Calculated properties

## gas-phase ion-pair formation e⁻ + InMe2(CH2SiMe3) → InMe2⁺ + CH2SiMe3⁻ + e⁻
PBE0-D3(BJ)//ωB97X-D3(BJ) results
remark: not checked against measurements
E_th (thermochemical, 0 K): 7.75 eV

## amorphous SiO2, one NH3 molecule, at one cell's bottleneck, in a ring of 9 Si and 9 O atoms, centred 2.17 Å from the nearest atom of the undisturbed glass, closest contact H to O 2.05 Å, at the transition state
r²SCAN+rVV10 results
remark: a learned potential made the glass
net molecular charge (Bader): 0.05 e
internuclear distance of the longest bond in the molecule: 1.021 Å
maximum atomic displacement of the glass: 0.53 Å
strain energy E_strain of the host glass: 0.82 eV